Calculated properties

## the gas-phase reaction Ru(EtCp)2 + C6H5OH → Ru(OC6H5)(EtCp) + EtCpH, second reactant: a molecular model of a phenolic hydroxyl; surface modeled: an oxidised carbon mask, or a resist; EtCpH: 1-ethylcyclopentadiene
ωB97X-D3(BJ) results
H–C internuclear separation for the new bond in the second-listed product: 1.11 Å
Mayer bond order (MBO) of the newly formed H–C bond in the second product: 0.92

## pre-reaction complex of the gas-phase protolysis Al(CH₃)₃ + HN(CH₃)₂ → Al(N(CH₃)₂)(CH₃)₂ + CH₄, singlet state
ωB97X-D3(BJ) results
d(H–C) for the bond formed by the reaction: 3.11 Å
Mayer bond order of the new H–C bond made by the reaction: 0.00

## pre-reactive complex for the protonolysis reaction Al(CH₃)₂Cl + N₂H₄ → Al(NH₂NH)(CH₃)Cl + CH₄ in the gas phase, singlet state
ωB97X-D3(BJ) results
d(H–C) for the bond formed by the reaction: 3.05 Å
Mayer bond order of the new H–C bond made by the reaction: 0.00

## the transition state of the gas-phase protolysis In(CH3)3 + HCl → In(CH3)2Cl + CH4, singlet path
ωB97X-D3(BJ) results
interatomic distance R(H-C) of the incipient bond: 1.62 Å
BO_Mayer(H–C) of the forming bond: 0.26

## Pt(CH₂CHCH₂)₂ + N₂H₄ → Pt(CH₂CHCH₂)(NH₂NH) + CH₃CHCH₂ TS (protolysis, gas phase), singlet pathway
ωB97X-D3(BJ) results
interatomic distance R(H-C) of the incipient bond: 1.30 Å
BO_Mayer(H–C) of the forming bond: 0.63

## pre-reactive complex for the protonolysis reaction Ir(CH₂CHCH₂)(CO)₃ + HCOOH → Ir(HCOO)(CO)₃ + CH₃CHCH₂ in the gas phase, singlet state
ωB97X-D3(BJ) results
d(H–C) for the bond formed by the reaction: 3.33 Å
Mayer bond order of the new H–C bond made by the reaction: 0.00

## transition state of the gas-phase protolysis Ni(CH2CHCH2)Cp + HCl → NiCpCl + CH3CHCH2, singlet pathway
ωB97X-D3(BJ) results
interatomic distance R(H-C) of the incipient bond: 1.30 Å
BO_Mayer(H–C) of the forming bond: 0.53

## reactant complex of the gas-phase reaction Ru(cyclo[CHCHCHCHN])(EtCp) + Si(OH)4 → Ru(cyclo[CHCHCHCHN])(OSi(OH)3) + EtCpH, singlet; second reactant: a molecular model of a silanol, in a model with no Si-H; surface modeled: silica; EtCpH: 1-ethylcyclopentadiene
ωB97X-D3(BJ) results
d(H–C) for the bond formed by the reaction: 2.61 Å
Mayer bond order of the new H–C bond made by the reaction: 0.00

## transition state of the gas-phase silylation Rh(EtCp)(chd) + SiH4 → Rh(SiH3)(chd) + EtCpH, singlet path, step 1 of 2; EtCpH: 1-ethylcyclopentadiene, chd: 1,3-cyclohexadiene
ωB97X-D3(BJ) results
d(H–C) for the bond formed by the reaction: 2.70 Å
Mayer bond order of the new H–C bond made by the reaction: 0.00

## the transition state of the gas-phase addition MoO2I2 + HCHO → Mo(HCOO)(OH)I2, singlet path, step 1 of 2
ωB97X-D3(BJ) results
interatomic distance R(H-C) for the bond cleaved during the reaction: 1.10 Å
Mayer bond order (MBO) of the H–C bond cleaved during the reaction: 0.93
d(H–O) for the bond formed by the reaction: 2.26 Å
Mayer bond order of the new H–O bond made by the reaction: 0.00
d(C–O) for the bond formed by the reaction: 3.21 Å
Mayer bond order of the new C–O bond made by the reaction: 0.00

## product complex of the gas-phase reaction Hf(CH3O)(MeCp)2(CH3) + Si(OH)(NH2)3 → Hf(OSi(NH2)3)(CH3O)(MeCp)(CH3) + MeCpH, singlet; second reactant: a molecular model of a silanol on nitride; surface modeled: silicon nitride; MeCpH: 1-methylcyclopentadiene
ωB97X-D3(BJ) results
d(H–C) for the bond formed by the reaction: 1.11 Å
Mayer bond order of the new H–C bond made by the reaction: 0.90

## the product complex of the gas-phase silylation RhCp(CO)2 + SiH4 → Rh(SiH3)(CO)2 + CpH, singlet
ωB97X-D3(BJ) results
d(H–C) for the bond formed by the reaction: 1.10 Å
Mayer bond order of the new H–C bond made by the reaction: 0.96

## transition state of the gas-phase protolysis Rh(cod)Cp + HCOOH → Rh(HCOO)(cod) + CpH, singlet path; cod: 1,5-cyclooctadiene
ωB97X-D3(BJ) results
interatomic distance R(H-C) of the incipient bond: 1.40 Å
BO_Mayer(H–C) of the forming bond: 0.45

## addition MoO₂Br₂(g) + CH₄(g) → Mo(CH₃O)(OH)Br₂(g)
ωB97X-D3(BJ) results
H···C separation in the product after cleavage of this bond: 4.69 Å
H–C Mayer bond order in the product (broken bond): 0.00
interatomic distance R(H-O) of the newly created bond in the product: 0.97 Å
Mayer bond order of the new H-O bond in the product: 0.93
interatomic distance R(C-O) of the newly created bond in the product: 1.42 Å
Mayer bond order of the new C-O bond in the product: 0.86

## product complex of the gas-phase reaction RuCp2 + Si(NH2)4 → Ru(NHSi(NH2)3)Cp + CpH, singlet; second reactant: a molecular model of an amino group; surface modeled: silicon nitride
ωB97X-D3(BJ) results
d(H–C) for the bond formed by the reaction: 1.10 Å
Mayer bond order of the new H–C bond made by the reaction: 0.90

## transition state of the gas-phase reaction Hf(CH3)2Cp2 + HOSiH2OSiH2OH → Hf(OSiH2OSiH2OH)(CH3)Cp2 + CH4, singlet path; second reactant: a molecular model of a pair of neighbouring silanols; surface modeled: silica
ωB97X-D3(BJ) results
interatomic distance R(H-C) of the incipient bond: 1.55 Å
BO_Mayer(H–C) of the forming bond: 0.29

## product complex of the gas-phase protolysis CoCp2 + HCl → CoCpCl + CpH, spin multiplicity 2
ωB97X-D3(BJ) results
d(H–C) for the bond formed by the reaction: 1.10 Å
Mayer bond order of the new H–C bond made by the reaction: 0.92

## Si(CH₃)₄ + HCl → SiCl(CH₃)₃ + CH₄ TS (protolysis, gas phase), singlet pathway
ωB97X-D3(BJ) results
interatomic distance R(H-C) of the incipient bond: 1.21 Å
BO_Mayer(H–C) of the forming bond: 0.57